Simulation summary

r²SCAN predicts that the (001) surface of LuNiAl2 (Cmcm) (13.5 Å film) has a calculated Eg of 0.00 eV.

HSE gives v_Cd× (site 2 of 3) in Hg₃Cd₃S₅Te (P3m1) (vs. pure elements, 36 atoms/cell) (remark: doubtful: it includes the strain energy of another functional's geometry) an E_f of 4.37 eV.

HISS predicts that Sb₆SeTe₈ (C2/m) has a calculated Eg of 0.49 eV.

GLLB-SC gives BiSbS2I2 (Pmn21) an orientationally averaged effective hole mass (harmonic average) of 0.715 m₀.

HSE predicts that CdNi₃O₇ (R3̄) has a V/N of 11.3 Å3/atom.

r²SCAN predicts that a (001) slab of Ni₄Co₄Fe (I4/mmm) (6.9 Å thick film) has a density of states within about 0.2 eV of the Fermi energy of 1.016 states/eV per atom, a spin polarization near the Fermi level of -71.78 % and a maximum site-projected spin moment of 3.275 Bohr magnetons.

GGA-PBEsol predicts that CoMg₂Li₉O₃ (P3̄m1) has a maximum site-projected spin moment of 1.442 Bohr magnetons.

HSE predicts that Si_S in CuAu-ordered copper indium disulfide (P4̄m2) (substitution level 1/16) has a calculated largest energy gap near the Fermi level of 0.643 eV and a calculated occupied-unoccupied gap of 0.643 eV. In experiments on undoped CuInS2 (I-42d), the band gap is 1.56 eV.

GGA-PBEsol predicts that a (110) slab of ZnIrMnTi (F4̄3m) (4.2 Å thick film) (remark: doubtful) has a density of states within about 0.2 eV of the Fermi energy of 0.779 states/eV per atom, a spin polarization near the Fermi level of -38.67 % and a maximum site-projected spin moment of 3.061 Bohr magnetons.

GGA-PBEsol predicts that v_Ga× in Ga₂Ba₃ (P4/mbm) (40-atom simulation cell) has a density of states within about 0.4 eV of the Fermi energy of 1.204 states/eV per atom.

r²SCAN predicts that Cuᵢ× in TiBaP₂S₈ (P3̄) (36-atom simulation cell) has a max. displacement of host atoms of 0.132 Å.

Stillinger-Weber (force field) predicts that the (010) surface of Cd3S2Te (Fdd2) (19.2 Å film) has a surface energy σ of 0.74 J m-2.